PBEsol on HSE06 geometries gives the H-vacancy pair (H_i–V_C) in 4H-SiC (4H, C(k) site, q = 0, S = 1/2, approx. Cs symmetry) a net spin on all the C atoms of 0.29 electrons, a net spin on all the H atoms of 0.14 electrons and a net spin on all the Si atoms of 0.57 electrons.